formula  space group  method  average volume per atom [Å3/atom]
CrIr5  P-62m  DFT-PBEsol  14
CoPtNi2SiGe  Imm2  PET-OMat-S (machine-learned potential)  13
ordered AgInS0.5Te1.5  No. 5  PET-OMat-S (machine-learned potential)  32
ZrRhGa  Amm2  DFT-PBEsol  16